Calculated properties

According to transition-state theory on CCSD(T)//PBE0-D3(BJ), the gas-phase reaction Ir(Me-amd)(chd) + H2 → IrH(chd) + HMe-amd (Me-amd: N,N'-dimethylacetamidinato, chd: 1,3-cyclohexadiene) (remark: not checked against measurements; the saddle lies below the separated products; oxidative addition wasn't searched) has a log10(k′/s⁻¹), with k′ the pseudo-first-order rate constant at 100 Pa co-reactant and 200 °C of -5.9, a log10(k′/s⁻¹), with k′ the pseudo-first-order rate constant at 100 Pa co-reactant and 300 °C of -3.0 and a log10(k′/s⁻¹), with k′ the pseudo-first-order rate constant at 100 Pa co-reactant and 400 °C of -1.5.

At the r2SCAN+rVV10 level, MoOF4 adsorbed on a full inhibitor layer of bis(dimethylamino)dimethylsilane (bound by SiMe2(NMe2)2 + H* → SiC4H12N* + C2H7N; 1.8 per nm²) on amorphous Al2O3 surface bearing 7.2 OH groups per nm² (cell footprint 1.11 nm²) (remark: not checked against measurements; includes a rearrangement of the surface; one patch of a glass that a learned potential made; the slab has a lower form) shows an E_ads of the molecule (negative = bound) of -1.44 eV.

At the ωB97X-D3(BJ) level, gaseous W(iPr)F5⁺ (doublet, in loosely held pieces, cation of: pentafluoro(isopropyl)tungsten) (remark: DFT may falsely share the charge between the ion's pieces) shows a Hirshfeld partial charge on tungsten of 1.04 e, a lowest Hirshfeld partial charge on any F atom of -0.13 e, a maximum Hirshfeld atomic charge q_max(F) of -0.06 e, a Hirshfeld ρs(W) of 0.78, a lowest Hirshfeld spin population on a single F atom of 0.02 and a maximum Hirshfeld atomic spin population for F of 0.07.

According to rev-vdW-DF2, the reaction Rh(C2H4)2(Cp)* + O* → Rh(cyclo[CCHCHCHCH])(C2H4)2* + OH* on Rh(111) precovered with 5.1 O per nm² (1.57 nm² of surface per periodic cell) (remark: this method missed its lab check on clean surfaces' barriers; the clean surface's cell may differ in width) has a ΔETS relative to the clean surface (gas-phase reference for both) of 0.45 eV.